At the MACE-MPA-0 (machine-learned potential) level, Mg3Pb4S3Se4 (R3m) shows an elastic constant C44 of 33.97 GPa and a Poisson's ratio (Hill average) of 0.301.
At the EAM (force field) level, Au8Cu intermetallic (I4/mmm) shows an elastic constant C44 of 31.02 GPa, a Poisson's ratio (Hill average) of 0.454, a longitudinal speed of sound in a polycrystal of 3.263 km/s, a transverse speed of sound in a polycrystal of 0.944 km/s and an elastic Debye temperature of 126.8 K.
At the r²SCAN level, the niobium manganese germanide Nb2Mn3Ge (P63/mmc) (remark: doubtful) shows an elastic constant C44 of 74.40 GPa and a Poisson's ratio (Hill average) of 0.194.
According to PET-OMat-S+D3(BJ) (machine-learned potential), RhPCl2 (P3m1) has an elastic constant C44 of 2.89 GPa and a Poisson's ratio (Hill average) of 0.333.
According to SevenNet-l3i5 (machine-learned potential), Ag2CuAl2 intermetallic (R3m) has an elastic constant C44 of 25.05 GPa, a Poisson's ratio (Hill average) of 0.370, a longitudinal speed of sound in a polycrystal of 4.311 km/s, a transverse speed of sound in a polycrystal of 1.959 km/s and an elastic Debye temperature of 260.7 K.
At the PBEsol level, the rubidium silver arsenide Rb3Ag3As2 (R-3m) shows an elastic constant C44 of 10.92 GPa, a highest zone-centre vibration of the computed cell of 237.8 cm⁻¹, a Poisson's ratio (Hill average) of 0.316, a longitudinal speed of sound in a polycrystal of 2.679 km/s, a transverse speed of sound in a polycrystal of 1.390 km/s and an elastic Debye temperature of 150.7 K.
According to SevenNet-0 (machine-learned potential), Hf6Zn7 intermetallic (R-3m) has an elastic constant C44 of 24.01 GPa, a Poisson's ratio (Hill average) of 0.379, a longitudinal speed of sound in a polycrystal of 3.437 km/s, a transverse speed of sound in a polycrystal of 1.519 km/s and an elastic Debye temperature of 196.9 K.
At the MACE-MPA-0 (machine-learned potential) level, the silver gold oxide Ag3Au3O4 (R-3m) shows an elastic constant C44 of 7.56 GPa, a highest zone-centre vibration of the computed cell of 487.3 cm⁻¹, an energy of mixing from Ag3O2 and Au3O2 in the R-3m structure of -7.403 meV/atom, a Poisson's ratio (Hill average) of 0.380, a longitudinal speed of sound in a polycrystal of 2.561 km/s and a transverse speed of sound in a polycrystal of 1.127 km/s.
At the MACE-MPA-0 (machine-learned potential) level, LaScRu2O6 (R3) shows an elastic constant C44 of 52.50 GPa, a highest zone-centre vibration of the computed cell of 520.5 cm⁻¹, a Poisson's ratio (Hill average) of 0.363, a longitudinal speed of sound in a polycrystal of 5.715 km/s, a transverse speed of sound in a polycrystal of 2.648 km/s and an elastic Debye temperature of 382.0 K.
According to rigid-ion Morse (force field), Ba3SiGe2O9 (R-3m) has an elastic constant C44 of 54.82 GPa, a highest zone-centre vibration of the computed cell of 896.2 cm⁻¹, an energy of mixing from BaSiO3 and BaGeO3 in the R-3m structure of -22.11 meV/atom, a Poisson's ratio (Hill average) of 0.274, a longitudinal speed of sound in a polycrystal of 6.067 km/s and a transverse speed of sound in a polycrystal of 3.384 km/s.
At the PET-OMat-S+D3(BJ) (machine-learned potential) level, the sodium lithium lanthanum phosphide NaLi2LaP2 (P-3m1) shows an elastic constant C44 of 52.64 GPa, a Poisson's ratio (Hill average) of 0.174, a longitudinal speed of sound in a polycrystal of 5.785 km/s, a transverse speed of sound in a polycrystal of 3.636 km/s and an elastic Debye temperature of 453.7 K.
According to PET-OMat-S (machine-learned potential), the strontium palladium antimonide SrPdSb (P63/mmc) has an elastic constant C44 of 19.68 GPa, a Poisson's ratio (Hill average) of 0.352, a longitudinal speed of sound in a polycrystal of 3.520 km/s, a transverse speed of sound in a polycrystal of 1.681 km/s and an elastic Debye temperature of 185.7 K.